TaCoSi in Pnma by r2SCAN -> mean density of states in a window of roughly ±0.4 eV centred on E_F 0.395 states/eV per atom, arithmetic mean of the Voigt and Reuss shear moduli 149.5 GPa, Young's modulus E in the Hill approximation 374.7 GPa, Poisson's ratio from the Hill-averaged bulk and shear moduli 0.253, aggregate compressional wave velocity V_P 6.308 km s⁻¹, transverse sound velocity v_t of the polycrystalline aggregate 3.628 km s⁻¹
Gd6Pd7Cd in R-3 by PBE+U -> highest spin moment of any atom 6.950 Bohr magnetons
CdH12TeO9 in R3, on the lattice of MgH12TeO9 by DD-RSH-CAM -> calculated electronic band gap 7.3 eV
ordered Zn₀.₄Cd₀.₆S₀.₆Se₀.₄ in Imm2 by r2SCAN -> CBM effective mass 0.14 mₑ
CO₂ phase III by AFQMC -> cohesion energy 5.693 eV/atom
Sr₂LuAsO₆ in C2/m, lattice parameters set to Sr₂LuSbO₆ values by MACE-MPA-0 (machine-learned potential) -> bulk modulus 97 GPa
Pd₂Ga₃ in P6₃/mmc, lattice parameters set to Pd₂Sn₃ values by PBEsol (remark: doubtful) -> mean density of states in a window of roughly ±0.2 eV centred on E_F 0.486 states/eV per atom
Nb₆Co₇ in R3̄m, lattice parameters set to Nb₆Pd₇ values by MS1 -> net magnetic moment μ 0.9 μB per atom
MnCoF₆ in R3̄ by CHGNet 0.3.0 (machine-learned potential) (remark: without LO-TO splitting) -> top zone-centre optical mode 473 cm⁻¹
AuAg₂Sb₄ in C2/m by PET-OMAD-S (machine-learned potential) -> bulk modulus 74 GPa
FeCoGa in P3m1 by r2SCAN -> mean density of states in a window of roughly ±0.2 eV centred on E_F 0.652 states/eV per atom, spin polarization near E_F -43.86 %, highest spin moment of any atom 2.755 Bohr magnetons
InScGe₂O₇ in C2, lattice parameters set to YScGe₂O₇ values by MS1 -> directionally averaged hole effective mass (harmonic mean) 1.460 mₑ
YCuS₂ in P3m1 by HSE06 -> theoretical density 4.368 g/cc, average distance from each atom to its closest neighbor 2.422 Å, a-axis length 3.929 Å, lattice constant c 6.159 Å, minimum nearest-neighbour distance for Cu 2.305 Å
CdTeMoO₆ in P4̄2₁m, [110] axis strained by +3%, remaining dimensions unchanged by HSE06 -> calculated direct gap E_g,dir 4.447 eV; vs experiment: unstrained CdTeMoO6 (tetragonal, P-421m): band gap 3.59 eV
Ba₂MgAgAl₄ in C2/m, uniaxial strain ∥ [010]: +0.8% by HSE06 -> atomic volume 29 Å3/atom
CaAg4P2 in R-3m by HSE06 -> mean density of states in a window of roughly ±0.2 eV centred on E_F 0.038 states/eV per atom